Simulation summary

| Formula | System | lab value | Theory | Remark | Result |
|---|---|---|---|---|---|
| interface between Cd(0001) and quartz-structured SiO2(0001) | - | - | r²SCAN+rVV10 with HSE06 band edges | - | electron barrier 2.04 eV |
| VGe2 on Ge(111) | - | - | r²SCAN with HSE06 band edges | - | electron barrier 0.67 eV; hole barrier -0.02 eV |
| interface between Au(001) and Zr-terminated SrZrO3(101) | - | - | r²SCAN+rVV10 with HSE06 band edges | - | electron barrier 2.38 eV |
| Hf2Si/CdSe(0001) Schottky contact | - | - | r²SCAN with HSE06 band edges | this method failed its lab check | electron barrier -0.57 eV; hole barrier 1.98 eV |
| Cu on GaN(0001) | - | Cu on GaN: Schottky barrier for electrons 0.84 eV ((0001) face, XPS) | r²SCAN with HSE06 band edges | this method failed its lab check | electron barrier 1.36 eV; hole barrier 1.79 eV |
| amorphous Si0.6Be0.4O1.6 on GaN | - | - | r²SCAN with hybrid band edges | a learned potential made the glass; this method failed a lab check: barrier for electrons | electron barrier 4.311 eV |
| P63mc CdSe(0001)A covered by Fm-3m Au(111) | - | Au on CdSe: Schottky barrier for electrons 0.49 eV (298 K, vacuum-cleaved surface, photoresponse) | r²SCAN+rVV10 with HSE06 band edges | this method failed a lab check: a barrier's change between two metals on one substrate | electron barrier 0.50 eV; hole barrier 0.95 eV |
| Bi in place of Si at the interface of C54-TiSi2(010) on Si(001) | 1.35×10¹⁴ per cm² | - | HSE06 hybrid DFT | an idealized interface; the same calculation in r2SCAN failed its lab check | electron barrier 0.28 eV; hole barrier 0.87 eV |
| P21/m ZrTe3(001) on P63/mmc InSe(0001) | - | - | r²SCAN+rVV10 with HSE06 band edges | this method failed a lab check: a barrier's change between two metals on one substrate | electron barrier 0.61 eV; hole barrier 0.51 eV |
| TiGe2/O-terminated diamond(111) Schottky contact | - | - | r²SCAN with HSE06 band edges | this method failed its lab check | electron barrier 4.09 eV; hole barrier 1.20 eV |
| amorphous Si0.6Hf0.4O2 on InGaAs2 | - | - | r²SCAN with hybrid band edges | a learned potential made the glass; this method failed its lab check | electron barrier 3.613 eV; hole barrier 3.847 eV |
| AuAl2/Ga2AsSb(110) Schottky contact | - | - | r²SCAN with HSE06 band edges | this method failed a lab check: a barrier's change between two contacts on one III–V crystal; this method failed a lab check: a barrier's change between two nitrides or other such compounds on Si or Ge | electron barrier 0.05 eV; hole barrier 0.36 eV |
| Au5Sn on diamond(001) | - | - | r²SCAN with HSE06 band edges | this method failed its lab check | electron barrier 4.64 eV; hole barrier 0.66 eV |
| Ho/AlSb(110) Schottky contact | - | - | r²SCAN with HSE06 band edges | this method failed a lab check: a barrier's change between two contacts on one III–V crystal; this method failed a lab check: a barrier's change between two nitrides or other such compounds on Si or Ge; 4f levels left out | electron barrier 0.70 eV; hole barrier 0.87 eV |
| interface between Cu(111) and SrF2(111) | - | - | r²SCAN+rVV10 with HSE06 band edges | - | electron barrier 3.78 eV |
| TaRh3/InP(110) Schottky contact | - | - | r²SCAN with HSE06 band edges | this method failed its lab check | electron barrier 0.50 eV; hole barrier 0.83 eV |
| Sc3In/6H-SiC(0001) Schottky contact | - | - | r²SCAN with HSE06 band edges | this method failed its lab check | electron barrier 0.86 eV; hole barrier 2.05 eV |
| interface between Ir(111) and ZnO(11−20) | - | Ir on ZnO: Schottky barrier for electrons 0.54 eV ((000-1) face, low defect density, no plasma clean, ideality factor 1.66, I-V) | r²SCAN+rVV10 with HSE06 band edges | - | electron barrier 0.35 eV |
| Mo5Si3 on Si(111), with segregated Be | - | - | r²SCAN with HSE06 band edges | this method failed its lab check | electron barrier 0.68 eV; hole barrier 0.43 eV |
| Y(10-10)/1L MoSi2N4 | - | - | r²SCAN+rVV10 with HSE06 band edges | this method failed a lab check: a barrier's change between two contacts, against spectra | electron barrier -0.114 eV; hole barrier 2.491 eV |
| Hf0.4Ge0.6O2/GaN interface | - | - | r²SCAN with hybrid band edges | a learned potential made the glass; this method failed a lab check: barrier for electrons | electron barrier 1.222 eV |
| R-3m YOF(0001) covered by Pm-3m ScPt3(111) | - | - | r²SCAN+rVV10 with HSE06 band edges | this method failed a lab check: a barrier's change between two metals on one substrate | electron barrier 2.85 eV; hole barrier 3.81 eV |
| P-4m2 HgCdTe2(100) [zincblende (110)] covered by P4/mmm FePt(100) | - | - | r²SCAN+rVV10 with HSE06 band edges | this method failed a lab check: a barrier's change between two metals on one substrate | electron barrier -0.32 eV; hole barrier 0.76 eV |
| Hf0.5La0.5O1.27N0.32/InSb interface | - | - | r²SCAN with hybrid band edges | a learned potential made the glass; this method failed its lab check | electron barrier 2.874 eV; hole barrier 1.534 eV |